DFT results

EuAgGa3 (I4mm) by PET-OMat-S (machine-learned potential) (remark: not the ground state) → G<sub>Hill</sub> 19.75 GPa, Hill Young's modulus E<sub>H</sub> 52.75 GPa, elastic stiffness constant C<sub>11</sub> 76.77 GPa, elastic stiffness constant C<sub>12</sub> 28.53 GPa, elastic stiffness constant C<sub>13</sub> 50.82 GPa, elastic stiffness constant C<sub>33</sub> 75.50 GPa